Calculated properties

| formula | symmetry | system | functional | density of states within about 0.2 eV of the Fermi level [states/eV per atom] |
|---|---|---|---|---|
| monoclinic AlBP$_{2}$(100) surface | C2/m | 17.7 Å film | DFT (PBEsol) | 0.160 |